DFT results

PBEsol on HSE06 geometries gives Li on Al's site in wurtzite AlN (P63mc) (charge -1, spin 1/2, about C3v symmetry, nucleus: N with 4 Al at 1.89 to 1.91 Å, 2.88 Å from the atom with the most spin, mean of 3 alike) an a_iso(¹⁴N) of 2.51 MHz, an axial part b of the ¹⁴N hyperfine interaction (A∥ = a_iso + 2b) of 2.45 MHz, a ¹⁴N quadrupole coupling constant e²qQ/h of 0.20 MHz and a Voronoi spin population of the atom of 0.046 electrons.